Compound, Space group, Case, Method, Result, experiment
NbP5Ti3, "P3m1, no. 156", -, r2SCAN+rVV10, crystal density 4.64 g/cm^3; ΔE vs. competing phases 41 meV/atom, -
BaMnNa2O8P2, "P-3m1, no. 164", -, r2SCAN+U, net moment per magnetic atom from an unconstrained noncollinear calculation 0.00 μB, -
AsAuC, "P6_3mc, no. 186", -, r2SCAN+rVV10, V/N 14.9 Å³ per atom, -
La2Mg2Te5, Cmc21, -, r2SCAN+rVV10, formation energy per atom -1.46 eV/atom, -
TiMnH, P4/mmm, (110) surface, r2SCAN, E_surf 1.89 J/m², -
BaCu3PSe5, "P1, no. 1", -, r2SCAN, crystal density 5.24 g/cm^3; ΔE vs. competing phases 58 meV/atom; cohesion energy 3.62 eV/atom; total density of states (TDOS) at E_F 0.25 per eV per atom, -
Bi2CaO6Si, "P2_1/c, no. 14", -, r2SCAN+rVV10, V/N 14.2 Å³ per atom, -
K7Te16Ti8, "R-3m, no. 166", (10-17)-oriented surface, r2SCAN+rVV10, E_surf 0.37 J/m², -
rutile F2Ni, -, -, r2SCAN+U, crystal density 4.81 g/cm^3; ΔE vs. competing phases -665 meV/atom, density = 4.7 g/cm³ (tetragonal)
GaInS3, "Pnnm, no. 58", -, G0W0@r2SCAN, calculated difference between the direct and fundamental G0W0 band gaps without excitonic effects 0.13 eV, -
CrO4W, "C2/m, no. 12", -, HSE06, formation energy per atom -2.19 eV/atom, -
O5V2, "C2/m, no. 12", (20-3)-oriented surface, r2SCAN, E_surf 0.12 J/m², -